First-principles data

Si substituting for Al at the Σ5 (310)[001] symmetric tilt grain boundary in L1_2-Al$_{3}$Sc (replacing aluminum 2.4 Å from the grain-boundary plane, one solute atom for every 1.06 nm²) was studied in DFT (r2SCAN) (remark: not checked against measurements), where its segregation energy from a substitutional site in bulk Al3Sc (negative if bound) equals -0.19 eV.
P on the Sc site at the coincidence interface between Al$_{3}$Sc(111) and N-terminated TaN(0001) in the WC structure (solute coverage 1 atom per 0.87 nm², 1:4 coincidence cell, 0° rotation, TaN strained -1.6% and -1.6%) was studied in RPBE (remark: not checked against measurements; an idealized interface, with no sites tried inside the TaN), where its segregation energy from a substitutional site in bulk Al3Sc (negative if bound) (most stable site) equals -0.60 eV.
Within DFT (r2SCAN), Sc at the Al site in the (111)-oriented Al$_{3}$Sc/TiN coincidence-lattice interface with N-terminated TiN (one antisite atom per 0.87 nm², 1:4 coincidence of surface cells, 0° rotation, TiN strained by -3.4% and -3.4%) (remark: not checked against measurements; an idealized interface, with no sites tried inside the TiN) is found to have a segregation energy from a substitutional site in bulk Al3Sc (negative if bound) (most stable site) of -1.70 eV.
the Cu_Al substitutional defect at the coincidence interface between Al$_{3}$Sc(111) and O-terminated SiO$_{2}$(0001) (α-quartz) (solute coverage 1 atom per 0.87 nm², 3:4 coincidence cell, 30° rotation, SiO$_{2}$ strained 1.7% and 1.7%) was studied in RPBE (remark: not checked against measurements; an idealized interface, with no sites tried inside the SiO2; the partner has distorted; a lower structure may exist; the solute relaxes over 1 Å off that site), where its segregation energy from a substitutional site in bulk Al3Sc (negative if bound) (most stable site) equals -0.74 eV.
Cl substituting for Sc at the coincidence interface of Al3Sc(111) with two sheets of graphene (area per solute 0.87 nm², commensurate at 3:16 surface cells, twist angle of 30°, in-plane strains of 1.8% and 1.8% in the graphene) was studied in rev-vdW-DF2 (remark: not checked against measurements; an idealized interface, with no sites tried inside the graphene; the solute relaxes over 1 Å off that site), where its segregation energy from a substitutional site in bulk Al3Sc (negative if bound) (most stable site) equals -2.23 eV.
S_Sc at the Al$_{3}$Sc(111)//Ru(0001) CSL interface (interfacial solute density of one atom per 0.87 nm², 3:13 surface cells in coincidence at 16.1°, ruthenium layer strained by 2.7% and 2.7%) was studied in DFT (PBEsol) (remark: not checked against measurements; an idealized interface, with no sites tried inside the Ru), where its segregation energy from a substitutional site in bulk Al3Sc (negative if bound) (most stable site) equals -1.45 eV.
Within DFT (PBEsol), Al substituting for Sc at the coincidence interface of Al3Sc(111) with Ti(0001) (one antisite atom per 0.87 nm², matched at 1:4 surface cells, rotated by 0°, Ti strained by -1.6% and -1.6%) (remark: not checked against measurements; an idealized interface, with no sites tried inside the Ti) is found to have a segregation energy from a substitutional site in bulk Al3Sc (negative if bound) (most stable site) of -1.45 eV.